First-principles data

tetragonal Cu2 Nb1 Si4 Zr1 in P4mm, #99, Ti-for-Zr substitution, 1 in 4 | r2SCAN | a-axis length 3.611 Å | length of lattice vector c 8.885 Å | mean distance between the dopant and its 12 nearest neighbours 2.804 Å | per-atom volume change ΔV/V_0 -1.460 %
rhombohedral Al1 As2 In3 Sb2 in R3m, #160 | r2SCAN | a-axis length 4.403 Å | length of lattice vector c 43.34 Å
Sn2GeSi11 in Cm, Pb substituting for Sn (site 1 of 2), 1 in 6 | r2SCAN | a-axis length 6.883 Å | cell parameter along the b axis 3.972 Å | length of lattice vector c 22.93 Å | mean distance between the dopant and its 4 nearest neighbours 2.579 Å | per-atom volume change ΔV/V_0 0.367 %
tetragonal Ag12 Al1 Mg3 in P4/mmm, #123 | r2SCAN | a-axis length 4.140 Å | length of lattice vector c 16.13 Å
orthorhombic Ag3 Pd13 in Amm2, #38 | r2SCAN | a-axis length 7.860 Å | cell parameter along the b axis 7.957 Å | length of lattice vector c 7.844 Å
β-Sr2SiO4 in P21/c, Ge substituting for O (site 3 of 4), 1 in 16 | HSE06 | a-axis length 5.758 Å | cell parameter along the b axis 7.524 Å | length of lattice vector c 11.63 Å | per-atom volume change ΔV/V_0 9.895 %
chalcopyrite ZnSiP2 in I-42d, Ca substituting for Zn, 1 in 8 | r2SCAN | a-axis length 5.459 Å | length of lattice vector c 10.47 Å | mean distance between the dopant and its 4 nearest neighbours 2.642 Å | per-atom volume change ΔV/V_0 3.352 %
trigonal Ba2 H3 I1 in P-3m1, #164, Sr-for-Ba substitution, 12.5% Sr | HSE06 | a-axis length 4.467 Å | length of lattice vector c 8.047 Å | mean distance between the dopant and its 4 nearest neighbours 2.477 Å | per-atom volume change ΔV/V_0 -1.937 %
rhombohedral Al1 N1 in R3m, #160, P-for-N substitution (site 2 of 5), 1 in 35 | HSE06 | a-axis length 3.113 Å | length of lattice vector c 37.88 Å | mean distance between the dopant and its 4 nearest neighbours 2.196 Å | per-atom volume change ΔV/V_0 1.978 %
tetragonal O4 Ra2 Zr1 in I4/mmm, #139 | r2SCAN | a-axis length 4.239 Å | length of lattice vector c 13.93 Å
tetragonal Ba5 Bi2 O1 Se1 in P4/mmm, #123, Sb-for-Se substitution, 1 in 4 | r2SCAN | a-axis length 5.198 Å | length of lattice vector c 12.88 Å | mean distance between the dopant and its 2 nearest neighbours 3.354 Å | per-atom volume change ΔV/V_0 1.396 %
Fe5Co in P4/mmm | PBEsol | a-axis length 2.796 Å | length of lattice vector c 8.440 Å
cubic spinel CdIn2O4, Co-for-In substitution, 1 in 8 | HSE06 | a-axis length 9.081 Å | mean distance between the dopant and its 6 nearest neighbours 1.967 Å | per-atom volume change ΔV/V_0 -3.515 %
Be17Ta2 in R-3m | r2SCAN | a-axis length 7.347 Å | length of lattice vector c 10.69 Å; vs lab value: a = 7.388, c = 10.74 Å (Th2Zn17 type)
orthorhombic As5 Ga6 P1 in Pmm2, #25, Fe-for-Ga substitution (site 1 of 4), 1 in 24 | r2SCAN | a-axis length 3.978 Å | cell parameter along the b axis 11.95 Å | length of lattice vector c 5.624 Å | mean distance between the dopant and its 4 nearest neighbours 2.409 Å | per-atom volume change ΔV/V_0 -0.069 %
orthorhombic Pd1 Ti2 V1 in Ama2, #40 | r2SCAN | a-axis length 4.976 Å | cell parameter along the b axis 6.984 Å | length of lattice vector c 6.967 Å | calculated density 6.943 g/cm^3 | avg. NN distance r_NN 2.532 Å | average bond length from Pd to its 12 closest atoms 2.765 Å